| crystal | case | theory | remark | result |
|---|---|---|---|---|
| isolated Be⁰–Rh⁰ atom pair | lowest state found, E(AB) − E(A) − E(B) | scalar-relativistic MP2 | not checked against measurements | interatomic potential at 0.9 Å 45.22 eV; interatomic potential at 1 Å 26.28 eV; interatomic potential at 1.1 Å 14.95 eV; interatomic potential at 1.2 Å 8.235 eV; interatomic potential at 1.3 Å 3.925 eV; interatomic potential at 1.4 Å 0.934 eV |
| isolated Cr⁰–Lu⁰ atom pair | lowest state found, E(AB) − E(A) − E(B) | scalar-relativistic CCSD(T) | not checked against measurements | interatomic potential at 1.5 Å 10.29 eV; interatomic potential at 1.8 Å 2.084 eV; interatomic potential at 2.2 Å -0.058 eV; interatomic potential at 2.4 Å -0.498 eV |
| an isolated pair of neutral Be and Zn atoms | lowest electronic state found, relative to the separate atoms | scalar-relativistic PBE0 | not checked against measurements | interatomic potential at 2.4 Å -0.001 eV |
| isolated Te⁰–Pb⁰ atom pair | lowest state found, E(AB) − E(A) − E(B) | scalar-relativistic ωB97M-V | not checked against measurements | interatomic potential at 0.9 Å 591.3 eV; interatomic potential at 1 Å 374.9 eV; interatomic potential at 1.1 Å 239.5 eV |